Calculated properties

Compound	Symmetry	System	Functional	Remark	Result
extra Ir atom in OSG (SiCOH) with a methyl group on every Si	-	averaged over the lowest-energy site in each cell	r2SCAN+rVV10 on r2SCAN geometries	not checked against measurements; the glass is a bond-switching model; inside a band	transition level ε(2+/+) measured from the VBM -0.55 eV
wurtzite GaN	P63mc	sulfur–vacancy complex (S_N–Va_Ga), total magnetic moment 2 μB for q = 0 and 1 μB for q = -1	DD-r2SCAN	-	transition level ε(0/-) measured from the VBM 1.82 eV; transition level ε(0/-) measured down from the CBM 1.88 eV
monoclinic HfO2	P21/c	aluminum–copper complex (Al_Hf–Cu_i), ground-state structure at each charge state q	hybrid DFT (HSE06)	not checked against measurements	transition level ε(+/0) measured from the VBM 2.86 eV; pressure coefficient of the (+1/0) charge transition level with respect to the valence band edge 2 meV/GPa; pressure coefficient of the (+1/0) transition level relative to the conduction band, as depth below the CBM -2 meV/GPa
O on N's site beside O on N's site in free-standing monolayer h-BN	-	-	r2SCAN+rVV10 + SOC	such values missed their lab check	transition level ε(2+/+) measured from the VBM 0.31 eV; Fermi-level position of the +2/+1 charge-state transition, with the vacuum level as zero -5.73 eV; transition level ε(+/0) measured from the VBM 1.96 eV; Fermi-level position of the +1/0 charge-state transition, with the vacuum level as zero -4.08 eV; transition level ε(0/-) measured from the VBM 4.90 eV; Fermi-level position of the 0/-1 charge-state transition, with the vacuum level as zero -1.14 eV
4H-SiC	P63mc	P on Si's site next to interstitial C, in its lowest form at each charge	DD-r2SCAN	the spin is unsure; not checked against measurements	transition level ε(+/0) measured from the VBM 1.75 eV; pressure coefficient of the (+1/0) charge transition level with respect to the valence band edge -5 meV/GPa; pressure coefficient of the (+1/0) transition level relative to the conduction band, as depth below the CBM 8 meV/GPa
hexagonal La2O3	P-3m1	interstitial O, net spin 0 μB at charge 0 and 1 μB at charge -1, in a metastable form at charge 0	DD-r2SCAN	one charge is never the lowest (negative U)	transition level ε(0/-) measured from the VBM 2.41 eV; transition level ε(0/-) measured down from the CBM 3.62 eV
zinc-blende GaAs	F-43m	Zn on Ga's site next to a vacancy of As, net spin 0 μB at charge +2 and 1 μB at charge +1	DFT (r2SCAN)	one charge is never the lowest (negative U); this method missed its lab check	transition level ε(2+/+) measured from the VBM 0.23 eV; transition level ε(2+/+) measured down from the CBM 0.72 eV
sinoite (Si2N2O)	-	aluminum–aluminum complex (Al_Si–Al_Si), ground-state structure at each charge state q	HSEsol	one charge would lose its carrier to a band; not checked against measurements	transition level ε(+/0) measured from the VBM -0.05 eV; pressure coefficient of the (+1/0) charge transition level with respect to the valence band edge 14 meV/GPa; pressure coefficient of the (+1/0) transition level relative to the conduction band, as depth below the CBM 45 meV/GPa
rutile SnO2	-	chromium substitutional on tin, ground-state structure at each charge state q	DD-r2SCAN	not checked against measurements	transition level ε(0/-) measured from the VBM 1.98 eV; pressure coefficient of the (0/-1) charge transition level with respect to the valence band edge 28 meV/GPa; pressure coefficient of the (0/-1) transition level relative to the conduction band, as depth below the CBM 26 meV/GPa
C on S's site beside C on S's site across the layer in free-standing monolayer 2H-WS2	-	-	hybrid DFT (HSE06)	such values missed their lab check	transition level ε(-/2-) measured from the VBM 2.17 eV; transition level ε(-/2-) measured down from the CBM 0.19 eV; Fermi-level position of the -1/-2 charge-state transition, with the vacuum level as zero -3.94 eV
titanium interstitial in amorphous Al2O3	-	averaged over the lowest-energy site in each cell	PBEsol on r2SCAN geometries	not checked against measurements; a learned potential made the glass; charge or spin leaves the guest in some cells; an electronic state is unsure	transition level ε(2+/+) measured from the VBM 2.70 eV; transition level ε(+/0) measured from the VBM 3.64 eV
zinc-blende InP	F-43m	Re on In's site, in its lowest form at each charge	DFT (r2SCAN)	-	transition level ε(+/0) measured from the VBM 0.37 eV; pressure coefficient of the (+1/0) charge transition level with respect to the valence band edge -19 meV/GPa; pressure coefficient of the (+1/0) transition level relative to the conduction band, as depth below the CBM 104 meV/GPa
Si2CN4	Aea2	interstitial Pd	DD-RSH-CAM	a lower state may be missing; less sure for a partly filled d or f shell; a charge may not be stable; this method missed its lab check	transition level ε(0/-) measured from the VBM 5.44 eV; transition level ε(0/-) measured down from the CBM 2.02 eV; transition level ε(-/2-) measured from the VBM 5.65 eV; transition level ε(-/2-) measured down from the CBM 1.81 eV
wurtzite AlN	-	aluminum on the nitrogen site, total magnetic moment 3 μB for q = +1 and 2 μB for q = 0	hybrid DFT (HSE06)	-	transition level ε(+/0) measured from the VBM 3.52 eV; transition level ε(+/0) measured down from the CBM 2.07 eV
α-quartz SiO2	-	carbon–copper complex (C_O–Cu_i), total magnetic moment 1 μB for q = 0 and 0 μB for q = -1, metastable configuration at q = 0	DD-r2SCAN	-	transition level ε(0/-) measured from the VBM 6.28 eV; transition level ε(0/-) measured down from the CBM 4.30 eV
Aurivillius-phase Ta2Bi2SrO9	Cmc21	phosphorus substitutional on bismuth	r2SCAN with HSE06 band edges	the host's gap is unsure; the carriers probably lie mostly on the host's atoms	transition level ε(2+/0) measured from the VBM 2.84 eV; transition level ε(2+/0) measured down from the CBM 0.92 eV
cubic CdMg3Te4	P-43m	antimony substitutional on cadmium, alloy with an ordered atomic arrangement	G0W0 from r2SCAN + r2SCAN+rVV10 relaxation energies	spin-orbit coupling matters here, and is left out; a charge may not be stable; the host's gap may be too narrow; not converged with the cell's size; not checked against measurements	transition level ε(2+/+) measured from the VBM 0.41 eV
α-As2Te3	C2/m	niobium substitutional on arsenic, Wyckoff position 4i, 6-fold coordinated by Te, average bond length 2.87 Å	DD-RSH-CAM	spin-orbit coupling matters here, and is left out; less sure for a partly filled d or f shell; a charge may not be stable; this method missed its lab check	transition level ε(2+/+) measured from the VBM 0.19 eV; transition level ε(2+/+) measured down from the CBM 0.41 eV
beta-Si3N4	-	titanium–vacancy complex (Ti_Si–Va_N), nitrogen site having 3 silicon neighbours, mean distance 1.73 Å, excess of spin-up over spin-down worth 1 μB at charge 0 and 0 μB at charge -1	DFT (r2SCAN)	this method missed its lab check	transition level ε(0/-) measured from the VBM 2.27 eV; transition level ε(0/-) measured down from the CBM 2.71 eV
cubic AlGa7As8	F-43m	sodium substitutional on aluminum, alloy with an ordered atomic arrangement	DD-RSH-CAM	spin-orbit coupling matters here, and is left out; may be too deep; a charge may not be stable; a less sure level	transition level ε(0/-) measured from the VBM 0.46 eV; transition level ε(0/-) measured down from the CBM 1.25 eV
GaAlSb2	P-4m2	interstitial Mn, an ordered alloy	hybrid DFT (HSE06)	a lower state may be missing; spin-orbit coupling matters here, and is left out; less sure for a partly filled d or f shell; this method missed its lab check	transition level ε(2+/+) measured from the VBM 0.62 eV; transition level ε(2+/+) measured down from the CBM 0.47 eV
wurtzite BeO	P63mc	Li on Be's site next to a vacancy of Be, in its lowest form at each charge	DFT (r2SCAN)	the pair may not be bound; not checked against measurements	transition level ε(-/2-) measured from the VBM 1.79 eV; pressure coefficient of the (-1/-2) charge transition level with respect to the valence band edge 10 meV/GPa; pressure coefficient of the (-1/-2) transition level relative to the conduction band, as depth below the CBM 39 meV/GPa
theta-Al2O3	-	nitrogen substitutional on oxygen, oxygen site having 3 aluminum neighbours, mean distance 1.79 Å, excess of spin-up over spin-down worth 0 μB at charge +1 and 1 μB at charge 0	HISS	this method missed its lab check	transition level ε(+/0) measured from the VBM 1.81 eV; transition level ε(+/0) measured down from the CBM 6.02 eV
ZrHfO4	Pc	aluminum substitutional on zirconium, total magnetic moment 2 μB for q = +1 and 1 μB for q = 0	DD-r2SCAN	the same atoms are lower as another defect; the host itself traps this carrier about as well	transition level ε(+/0) measured from the VBM 0.95 eV; transition level ε(+/0) measured down from the CBM 5.39 eV
c-In2O3	-	zinc substitutional on indium, In site with 6 O ligands, mean bond length 2.19 Å, net spin moment 1 μB when the charge is 0 and 0 μB when it is -1, metastable geometry at charge 0	HISS	the same atoms are lower as another defect; this method missed its lab check	transition level ε(0/-) measured from the VBM 1.24 eV; transition level ε(0/-) measured down from the CBM 2.31 eV
zincblende InSb	F-43m	lead substitutional on indium	r2SCAN+rVV10 with HSE06 band edges + a hydrogenic model with r2SCAN's band mass	an unsure finite-size correction; spin-orbit coupling matters here, and is left out; this method missed its lab check	transition level ε(+/0) measured from the VBM 0.36 eV; transition level ε(+/0) measured down from the CBM 0.00 eV
rutile GeO2	P42/mnm	vanadium (V, which isn't a vacancy) on Ge's site, net spin 1 μB at charge 0 and 2 μB at charge -1	HISS	this method missed its lab check	transition level ε(0/-) measured from the VBM 2.86 eV; transition level ε(0/-) measured down from the CBM 2.17 eV
diamond cubic Si	Fd-3m	germanium–nitrogen complex (Ge_Si–N_i), total magnetic moment 1 μB for q = 0 and 0 μB for q = -1, metastable configuration at q = 0	hybrid DFT (HSE06)	-	transition level ε(0/-) measured from the VBM 0.35 eV; transition level ε(0/-) measured down from the CBM 0.79 eV
InAl3As4	P-43m	P on In's site, an ordered alloy	r2SCAN with HSE06 band edges	-	transition level ε(2+/+) measured from the VBM 0.80 eV; transition level ε(2+/+) measured down from the CBM 1.35 eV; transition level ε(+/0) measured from the VBM 1.20 eV; transition level ε(+/0) measured down from the CBM 0.95 eV; transition level ε(0/-) measured from the VBM 1.85 eV; transition level ε(0/-) measured down from the CBM 0.30 eV
zincblende ZnS	-	sulfur on the zinc site, total magnetic moment 0 μB for q = 0 and 1 μB for q = -1	DD-r2SCAN	-	transition level ε(0/-) measured from the VBM 2.10 eV; transition level ε(0/-) measured down from the CBM 1.84 eV
monoclinic WO3	P21/c	cadmium substitutional on tungsten	r2SCAN with HSE06 band edges	the carriers may be the host's own; a charge may not be stable; the host's gap is unsure; the carriers probably lie mostly on the host's atoms	transition level ε(4+/3+) measured from the VBM 0.50 eV; transition level ε(4+/3+) measured down from the CBM 2.61 eV
InAl3P4	P-43m	Ni on In's site, an ordered alloy	r2SCAN with HSE06 band edges	not converged with the cell's size; less sure for a partly filled d or f shell; a charge may not be stable; the host's gap may be too narrow; this method missed its lab check	transition level ε(+/0) measured from the VBM 0.05 eV; transition level ε(+/0) measured down from the CBM 2.35 eV